First-principles data

According to r2SCAN+rVV10, monoclinic Li11Si6As5Te22 [C2] has a formation enthalpy of -0.45 eV atom⁻¹. According to DFT (r2SCAN), monoclinic PbSrB8O14 [Pm] has a mean atomic volume of 8.5 A^3/atom.